Computed values

| Compound | Space group | System | Method | Remark | DOS within ~0.2 eV of E<sub>F</sub> [states/eV per atom] |
|---|---|---|---|---|---|
| NiAg | R-3m | +1.5% uniaxial strain along [0001] | PBE | doubtful | 0.998 |